1. Al2 Sn1 [I4/mmm, No. 139], same cell size and shape as Al2Pb: DFT (PBE) average nearest-neighbor distance ⟨dNN⟩ 3.009 Å, average distance from the Sn site to its 12 nearest neighbors 3.267 Å
2. CaCO3 [Pnma], +2.4% biaxial strain in the (001) plane, other dimensions held: DFT (r2SCAN) average nearest-neighbor distance ⟨dNN⟩ 1.516 Å, minimum distance from O to its nearest neighbors 1.286 Å, maximum first-shell O–neighbour separation r_max 1.299 Å
3. L21 AuCuZn2, uniaxial strain ∥ [111]: +2%, transverse dimensions constant: DFT (PBE) average nearest-neighbor distance ⟨dNN⟩ 2.672 Å, minimum distance from Au to its nearest neighbors 2.681 Å, maximum first-shell Au–neighbour separation r_max 2.705 Å
4. Nb2Co2CuAg [Pmma], +1.5% shear strain between [100] and [010]: DFT (PBEsol) average nearest-neighbor distance ⟨dNN⟩ 2.486 Å, minimum distance from Ag to its nearest neighbors 2.491 Å, maximum first-shell Ag–neighbour separation r_max 2.517 Å
5. La1 Na1 O6 Ti2 [I-42m, No. 121], strained +4.5% in shear between [110] and [001]: DFT (PBEsol) average nearest-neighbor distance ⟨dNN⟩ 2.020 Å, minimum distance from O to its nearest neighbors 1.887 Å, maximum first-shell O–neighbour separation r_max 2.008 Å
6. O3 Ti1 Y1 [P63/mmc, No. 194], same cell size and shape as YScO3: DFT (PBEsol) average nearest-neighbor distance ⟨dNN⟩ 2.076 Å, average distance from the Ti site to its 5 nearest neighbors 2.034 Å
7. Al1 As3 Ga1 In1 [P3m1, No. 156], same cell size and shape as InGaAlP3: DFT (PBE) average nearest-neighbor distance ⟨dNN⟩ 2.417 Å, average distance from the As site to its 4 nearest neighbors 2.452 Å
8. Ge2 Te5 Y2 [P-3m1, No. 164], same cell size and shape as Sc2Ge2Te5: rev-vdW-DF2 average nearest-neighbor distance ⟨dNN⟩ 2.937 Å, average distance from the Y site to its 6 nearest neighbors 3.036 Å
9. Ru2Rh3Co3 [P3m1], +3% biaxial strain in the (0001) plane, other dimensions held: DFT (PBEsol) average nearest-neighbor distance ⟨dNN⟩ 2.582 Å, minimum distance from Co to its nearest neighbors 2.559 Å, maximum first-shell Co–neighbour separation r_max 2.714 Å
10. Se1 Sn1 Te1, freestanding sheet: DFT (PBEsol) average nearest-neighbor distance ⟨dNN⟩ 2.798 Å, thickness between the outermost atoms 3.390 Å, a-axis lattice constant 3.913 Å, average distance from the Sn site to its 6 nearest neighbors 2.827 Å
11. Hf1 Pb1 Se2 Te2, freestanding sheet: DFT (PBE) average nearest-neighbor distance ⟨dNN⟩ 2.766 Å, thickness between the outermost atoms 3.622 Å, a-axis lattice constant 3.828 Å, lattice parameter b 7.345 Å, average distance from the Pb site to its 6 nearest neighbors 3.122 Å
12. ZnB2ZrO6 [R-3], on the lattice of CdB2ZrO6: DFT (PBE) average nearest-neighbor distance ⟨dNN⟩ 1.568 Å, average distance from the Zn site to its 6 nearest neighbors 2.306 Å
13. Co1 Ge4 Ni1 Pt2 [Pm, No. 6], uniaxial strain ∥ [100]: +1.6%, transverse dimensions constant: DFT (r2SCAN) average nearest-neighbor distance ⟨dNN⟩ 2.391 Å, minimum distance from Pt to its nearest neighbors 2.490 Å, maximum first-shell Pt–neighbour separation r_max 3.014 Å
14. Au1 Cu3 Ge4 [P2/m, No. 10], same cell size and shape as AuCu3Sn4: DFT (PBEsol) average nearest-neighbor distance ⟨dNN⟩ 2.610 Å, average distance from the Ge site to its 6 nearest neighbors 2.735 Å
15. Ti2SiGe [P-6m2], -2.4% biaxial strain in the (0001) plane, other dimensions held: DFT (PBEsol) average nearest-neighbor distance ⟨dNN⟩ 2.529 Å, minimum distance from Ti to its nearest neighbors 2.518 Å, maximum first-shell Ti–neighbour separation r_max 2.562 Å
16. SrPtIn2 [Cmcm], +4.5% shear strain between [001] and [100]: DFT (PBE) average nearest-neighbor distance ⟨dNN⟩ 2.892 Å, minimum distance from In to its nearest neighbors 2.814 Å, maximum first-shell In–neighbour separation r_max 3.672 Å
17. Co1 Pt2 Si6 [Immm, No. 71], same cell size and shape as CoNi2Si6: DFT (PBE) average nearest-neighbor distance ⟨dNN⟩ 2.261 Å, average distance from the Pt site to its 8 nearest neighbors 2.395 Å
18. B1 Ga1 N1 Sb1 [Pmm2, No. 25], same cell size and shape as AlBNSb: DFT (PBEsol) average nearest-neighbor distance ⟨dNN⟩ 1.888 Å, average distance from the Ga site to its 2 nearest neighbors 2.084 Å
19. In2PAs [P-4m2], +2.25% uniaxial strain along [001], other dimensions held: DFT (PBEsol) average nearest-neighbor distance ⟨dNN⟩ 2.596 Å, minimum distance from In to its nearest neighbors 2.581 Å, maximum first-shell In–neighbour separation r_max 2.640 Å
20. HfCrN2 [P-3m1], on the lattice of HfMoN2: DFT (PBE) average nearest-neighbor distance ⟨dNN⟩ 2.197 Å, average distance from the Cr site to its 6 nearest neighbors 2.149 Å
21. Ti6VC2N5 [R3m], +1.5% biaxial strain in the (0001) plane, other dimensions held: DFT (PBEsol) average nearest-neighbor distance ⟨dNN⟩ 2.113 Å, minimum distance from V to its nearest neighbors 2.071 Å, maximum first-shell V–neighbour separation r_max 2.115 Å
22. Al6Se7 [P21/m], +2% biaxial strain in the (100) plane, other dimensions held: DFT (PBE) average nearest-neighbor distance ⟨dNN⟩ 2.559 Å, minimum distance from Se to its nearest neighbors 2.477 Å, maximum first-shell Se–neighbour separation r_max 2.780 Å
23. C3 Nb3 Ta1 V2 [Cm, No. 8], strained +4.5% in shear between [001] and [010]: DFT (PBEsol) average nearest-neighbor distance ⟨dNN⟩ 2.080 Å, minimum distance from Nb to its nearest neighbors 2.129 Å, maximum first-shell Nb–neighbour separation r_max 2.218 Å
24. Bi7 Pt4 Sb1 [R3, No. 146], strained +1.8% in shear between [1-100] and [11-20]: DFT (PBE) average nearest-neighbor distance ⟨dNN⟩ 2.780 Å, minimum distance from Pt to its nearest neighbors 2.714 Å, maximum first-shell Pt–neighbour separation r_max 2.885 Å